Computed values

Q: What does a collision-limit estimate on CCSD(T)//PBE0-D3(BJ) give for the gas-phase reaction SbH2Me → SbH2 + Me (remark: not checked against measurements)?
A: The upper-limit estimate of log10(k_∞ / s⁻¹) at T = 200 °C is -8.5, the upper-limit estimate of log10(k_∞ / s⁻¹) at T = 300 °C is -3.9 and the upper-limit estimate of log10(k_∞ / s⁻¹) at T = 400 °C is -0.8.

Q: What does HSE06-D3//r2SCAN+rVV10 give for F2/Ge(100)-(2×1)-Cl (one Cl bonded to each dimer atom) (coverage 0.78 per nm², reacted: split into 2 × F (on Ge), 1 F-F bond opened) (remark: not checked against measurements; other products may be lower)?
A: The reaction energy for chemisorption from the gas, with reaction at the surface (negative = exothermic) is -6.23 eV.

Q: What does rev-vdW-DF2//r2SCAN+rVV10 give for the etch step NF3(g) → F (on 2 Ru) + 2 F (each on 3 Ru) + N (on 1 Ru) (NF3 breaking its N-F bond) on Ru (0001) surface, no adsorbates (1.01 nm² cell) (remark: not checked against measurements)?
A: The reaction barrier with respect to the adsorbed reactant is -0.02 eV, the saddle-point energy relative to the separated reactants is -0.48 eV, the reverse activation barrier, E_a,rev is 6.16 eV and the overall barrier height, max(E_j − E_i) for state j after state i is 0.00 eV.

Task: estimate the r2SCAN+rVV10 result for Re single atom on defective free-standing 1H-MoS2 monolayer with a seven-atom vacancy (1 Mo + its 6 S neighbours) (remark: not checked against measurements; the empty opening is metastable; a trap on the path costs more to leave; leaving the opening costs more).
Answer: out-of-plane migration barrier through the layer from the landing site 0.43 eV

Task: estimate the ωB97M-V//ωB97X-D3(BJ) result for the gas-phase dissociative ionization e⁻ + GaI3 → GaI2 + I⁺ + 2 e⁻ (remark: not checked against measurements).
Answer: thermochemical threshold E_th(0 K) 13.00 eV

Q: What does ωB97M(2)//PBE0-D3(BJ) give for the gas-phase reaction Si2Cl6 → SiCl2SiCl3 + Cl (remark: not checked against measurements)?
A: The reaction enthalpy Δ_rH at T = 298 K is 450.2 kJ mol⁻¹.

Task: estimate the DFT-r2SCAN result for O interstitial in amorphous In-Ga-Zn-O (In:Ga:Zn = 2:1:2) (at a site where it rests at charge 0 as a peroxide ion, with O bonded to Zn at 1.94 Å, Zn at 1.95 Å, and O bonded to Ga at 1.90 Å, Zn at 2.10 Å) (remark: a learned potential made the glass; not checked against measurements, and a related check on crystals missed; the RPA puts such levels lower in energy; one site in one model).
Answer: E_CBM - E(-2/0) 0.46 eV

Q: What does transition-state theory on HSE06-D3(BJ)//r2SCAN+rVV10 give for Mo(CO)6 adsorbed on a full inhibitor layer of butyltrihydroxysilane (bound by Si(nBu)(OH)3 + NH2* → SiC4H11O3* + NH3; 3.4 per nm²), less one molecule per cell, on amorphous Si3N4 with 4.3 NH2 and 4.3 NH per nm² (1.16 nm² cell) (remark: not checked against measurements; one patch of a glass that a learned potential made; the reference layer relaxed to a lower form; the slab has a lower form; with estimated vibrations)?
A: The k_B T² d ln k_des/dT for molecular desorption at 250 °C is 0.75 eV, the log10 of the molecular desorption rate constant in s⁻¹ at 150 °C is 7.4, the log10 of the molecular desorption rate constant in s⁻¹ at 250 °C is 9.2 and the log10 of the molecular desorption rate constant in s⁻¹ at 350 °C is 10.3.

Q: What does ωB97M-V/SMD//B3LYP-D4 give for the aqueous cleavage of the Si-O bond of Si(OH)3-OAl(OH)3⁻ (a cluster model of a silicate of Al) by acid hydrolysis with H3O⁺ (3 further explicit waters, etchant at 1 mol/L, associative path) (remark: this method missed its lab check; includes the metal's uptake of water; the metal may hold too few waters; forms with a further bridge, which can be much lower, were left out)?
A: The electronic energy of the product complex relative to the isolated reactants is -71.2 kJ mol⁻¹.

Task: estimate the ωB97M-V//r2SCAN+rVV10 result for the reaction Mg* + 2 Cl* + HI(g) → Mg vacancy + MgClI(g) + HCl(g) at a top Mg atom (originally bonded to 5 Cl) on MgCl2(10-14) facet (1.56 nm² cell) (remark: r2SCAN+rVV10 missed its lab check on which materials etch).
Answer: overall reaction energy, normalised to the number of atoms removed 3.33 eV

Task: estimate the DFT-PBEsol result for wurtzite AlN with Zn on 16.7% of the cation sites and Si on 16.7% of the cation sites ((0001) film at +2% biaxial strain, one quasi-random Al32Zn8Si8N48 cell, single domain) (remark: not checked against measurements).
Answer: piezoelectric coefficient e33 1.64 C/m2, piezoelectric coefficient e31 -0.42 C/m2, piezoelectric coefficient e15 -0.21 C/m2 and piezoelectric modulus e31,f of a laterally clamped film -0.95 C/m2

Task: estimate the optB88-vdW//rev-vdW-DF2 result for the splitting of CH2CNC* into CH2C* and CN* on the RuAl(100) surface with aluminum as the outermost layer (remark: the same calculation in rev-vdW-DF2 missed its lab check).
Answer: activation barrier relative to the adsorbed reactant 1.28 eV

Task: estimate the r2SCAN+rVV10 result for the reaction Cl* + H* → HCl(g) (recombinative desorption) at facing atoms of two dimer rows (Ge-Cl and Ge-H) on otherwise clean Si(001)-2×1 (2.36 nm² cell) (remark: a state with two lone dangling bonds may have a lower, spin-polarized form).
Answer: ZPE correction to the reaction energy, with separated products as the final state -0.07 eV

Task: estimate the r2SCAN with semicore states result for an O atom (bonded to 2 In, 1 Ga and 1 Zn at 1.96 to 2.26 Å) in amorphous mixed oxide of indium, gallium and zinc in the atomic proportions 3:1:2 (defect-free, quenched sample 6) (remark: such values missed their lab check; a learned potential made the glass).
Answer: ¹⁷O NMR quadrupolar coupling parameter C_Q -2.07 MHz

Q: What does DFT-HSE06 give for wurtzite Al0.83Sc0.17N doped with 33.3% Ga on the cation sites (stress-free, one quasi-random Al24Ga16Sc8N48 cell)?
A: The clamped static relative permittivity perpendicular to the c axis is 9.04 and the static dielectric tensor component ε_33 at fixed strain is 10.93.

Task: estimate the DFT-r2SCAN result for lanthanum–silicon co-doped tetragonal Hf0.5Zr0.5O2 (P42/nmc), on 12.5% and 6.25% of cation sites respectively, with 3.12% of O sites vacant as compensation (stress-free, one quasi-random Hf13Zr13La4Si2O62 cell) (remark: the same calculation in r2SCAN+rVV10 missed its lab check; the tetragonal cell is distorted, and is tetragonal only on average).
Answer: direction-averaged clamped-strain static permittivity 27.6, smallest principal component of the clamped static dielectric tensor 25.2, intermediate principal static dielectric constant (strain-clamped) 28.1 and maximum principal value of the clamped static dielectric tensor (constant strain) 29.4

Q: What does DFT-HSE06 give for Ga-site Hg in wurtzite GaN (space group P6_3mc) (net spin 2 μB at charge +1 and 1 μB at charge 0) (remark: such values missed their lab check)?
A: The emission FWHM at 0 K for electron capture in charge state +1 is 0.33 eV.

Task: estimate the rev-vdW-DF2 result for SiH2I on Si-terminated RhSi(011) in the MnP structure, indexed with b < a < c.
Answer: q_ads (Bader) 0.22 e, Δφ on adsorption at 1.58 nm² per adsorbate -0.19 eV and highest harmonic vibrational frequency of the adsorbate 2140 cm⁻¹

Task: estimate the r2SCAN+rVV10 result for a surface Ir atom (bonded to 9 Ir, and to Ir of the adsorbate; level with the adsorbate-free surface's top heavy atom; one of 2 alike) beside intact adsorbed (1,3-cyclohexadiene)(methylcyclopentadienyl)iridium on Ir(111) (clean surface) (coverage 0.98 per nm²) (remark: partly dissociated, with a bond stretched by over 18%).
Answer: shortest Ir–Ir bond length 2.67 Å, max. Ir-Ir bond distance 2.82 Å and d(Ir–Ir) to the adsorbate 2.65 Å

Task: estimate the DFT-r2SCAN result for Cl at an interstitial site in ceria (CeO2) (space group Fm-3m).
Answer: d_NN(Cl–O) at q = +5 1.67 Å and d_NN(Cl–O) at q = +3 1.62 Å

Q: What does DFT (LDA) give for a 3-layer stack of WSi2N4 in AbBcBbA BcCaCcB AbBcBbA stacking (sites lettered from the bottom, anions in capitals) (remark: not checked against measurements)?
A: The E_VBM − E_vac (top side) is -5.324 eV and the CBM vs. vacuum (top surface) is -3.418 eV.

Q: What does transition-state theory on ωB97M-V//PBE0-D3(BJ) give for the gas-phase reaction InH2(OH) → InH + H2O (remark: not checked against measurements)?
A: The log10(k∞/s⁻¹) at 200 °C is -8.0, the log10(k∞/s⁻¹) at 300 °C is -4.2 and the log10(k∞/s⁻¹) at 400 °C is -1.6.

Q: What does ωB97M-V//ωB97X-D3(BJ) give for the gas-phase dissociation FNO2⁻ (much stretched) → FNO⁻ (much stretched) + O (remark: not checked against measurements)?
A: The dissociation energy D_0 is 3.41 eV.

Task: estimate the ωB97X-D3(BJ) result for gaseous YMe2(OH)⁺ (doublet, cation of: hydroxodimethylyttrium).
Answer: net Hirshfeld charge on the Y atom 1.14 e, least positive Hirshfeld charge on one methyl ligand -0.20 e, most positive methyl ligand charge (Hirshfeld) 0.28 e, OH group charge (Hirshfeld) -0.21 e, Y Hirshfeld spin population 0.15 and lowest methyl ligand spin population (Hirshfeld) 0.01